{"formula": "unpassivated Rh(111) surface", "case": "reaction Cl* + AlMe2* → AlMe2Cl (ligand's removal by a reducing agent's fragment; following AlMe2Cl → AlMe2* + Cl*; the grafted Al is bonded to three Rh of the surface), surface supercell of 0.99 nm²", "xc": "r2SCAN+rVV10", "remark": "r2SCAN+rVV10's magnetism here may be an artefact", "zero-point vibrational energy correction to the barrier height [eV]": -0.01, "ΔZPE of reaction (to separated products) [eV]": -0.02}